At the RPBE level, Ag solute at the bcc Mo Σ5 (001) twist grain boundary (one solute per 0.99 nm² of boundary area) (remark: the same calculation in r2SCAN missed its lab check) shows a lowest segregation energy, referenced to a substitutional site in bulk Mo (negative values favour segregation) of -0.87 eV.